Computed values

1. C2 Hf1 Si1 (space group #160), (0001)-plane biaxial strain: +1%: PBEsol calculated smallest direct gap 1.244 eV
2. Si1 Sn1 (space group #166), +2% (112̄0) biaxial strain, out-of-plane dimension fixed: PET-OMat-S (machine-learned potential) energy relative to the unstrained cell 8.742 meV/atom, mean in-plane stress, positive in tension 2.371 GPa
3. As1 Bi1 In3 P1 (space group #44): MACE-MPA-0 (machine-learned potential) lowest optical phonon at the zone centre (negative if imaginary) 39.47 cm⁻¹
4. Al1 B4 N5 (space group #160): GFN1-xTB (tight binding) shear modulus (Hill average) 211.0 GPa, Young's modulus (Hill average) 510.2 GPa, elastic constant C11 613.0 GPa, elastic constant C12 134.8 GPa, elastic constant C13 120.1 GPa
5. Mo1 N2 Ti1 (space group #156): MACE-MPA-0 (machine-learned potential) formation energy -0.97 eV per atom
6. Al5 Co4 Ni1 (space group #83): PBE volume 11.8 Å³ per atom
7. wurtzite LiCl, -2.4% (0001) biaxial strain, out-of-plane dimension fixed: GW (G0W0@LDA) calculated band gap 9.10 eV [lab value: unstrained LiCl (NaCl structure, Fm-3m): band gap 9.5 eV (approximate value)]
8. Hf1 O4 Si1 (space group #65), (001)-plane biaxial strain: -1.2%: PBE lattice constant a 6.301 Å, lattice constant b 6.500 Å, lattice constant c 3.004 Å, density 7.303 g/cm³, mean distance to the nearest neighbour 1.853 Å, shortest distance from Hf to its first shell of neighbours 2.050 Å [lab value: unstrained Hf1 O4 Si1 (phase not stated): density 6.97 g/cm³]